Simulation summary

CoVSi(11$\bar{2}$0) in R$\bar{3}$m, 7.5 Å slab; GAM (remark: doubtful); magnetic moment: 0.3 μB per atom
Mg6SSe5 in C2/m; GLLB-SC (remark: doubtful); electron effective mass: 0.34 electron masses
Ga$_{2}$BaSi$_{2}$(110) in Cmcm, 11.9 Å slab; rev-vdW-DF2 (remark: doubtful: it includes the strain energy of another functional's geometry); surface energy: 0.9 J/m²
Ga$_{2}$AgAsSeS in C222$_{1}$; PBEsol; volume: 23 Å³ per atom
InSc$_{2}$S in R$\bar{3}$m; HISS; density of states within about 0.2 eV of the Fermi level: 0.377 states/eV per atom; mean Fermi velocity: 5.563 10⁵ m/s
PdSrTe in P$\bar{6}$m2, neutral vacant Sr site (site 1 of 2), pure-element reservoirs, 36-atom supercell; r²SCAN; formation energy: 3.4 eV
Bi$_{2}$SnMg(110) in I$\bar{4}$2d, 11.9 Å slab; HSE06; calculated band gap: 0.6 eV
AlFe$_{2}$Ge in P4/mmm, Ru substituting for Fe, 1 in every 16 substituted; PBEsol+DMFT (remark: doubtful: the result may owe much to the strain of another method's geometry); largest lasting moment of a d shell in the paramagnet: 0.379 μB; largest instantaneous moment of a d shell: 1.689 μB
ZnNaP in P6$_{3}$/mmc, neutral Kr in an interstitial position, pure-element reservoirs, 24-atom supercell; HSE06 (remark: doubtful: it includes the strain energy of another functional's geometry); formation energy: 3.1 eV
HgCuAgSiS$_{4}$ in I$\bar{4}$; LDA (remark: doubtful: the gap is so narrow that the bands may be inverted); electron effective mass: 0.09 electron masses
SnGa$_{3}$Co$_{4}$ in R$\bar{3}$m, neutral Co antisite on the Ga site (8-fold site), 32-atom simulation cell; PBEsol+DMFT; largest lasting moment of a d shell in the paramagnet: 1.773 μB; largest instantaneous moment of a d shell: 1.936 μB
RuO$_{2}$ (ruthenium(IV) oxide) in C2/m; r²SCAN; density of states within about 0.2 eV of the Fermi level: 0.506 states/eV per atom